Computed values

* ordered Hf₀.₁₂₅Ti₀.₈₇₅N in Fm-3m: DFT-r2SCAN maximum phonon energy 82 meV
* ZrNi₄Zn in F-43m: DFT-r2SCAN maximum phonon energy 48 meV
* tetragonal WSi₂: DFT-r2SCAN maximum phonon energy 58 meV
* ScO in Pmmn: DFT-r2SCAN maximum phonon energy 65 meV
* SrCu₂Sn₂ in C2/m: PBEsol+SOC maximum phonon energy 27 meV
* YPt5Sb in P4/mmm: DFT-r2SCAN maximum phonon energy 27 meV
* NiGaSn in F-43m: DFT-r2SCAN maximum phonon energy 28 meV
* Er₂Mg₃Ru in P4/mmm: DFT-r2SCAN maximum phonon energy 31 meV